First-principles data

compound	space group	method	average DOS within approximately ±0.4 eV of the Fermi level [states/eV per atom]
C1 Hf1 Mg1 Ti2	P4/mmm	r2SCAN-L	0.610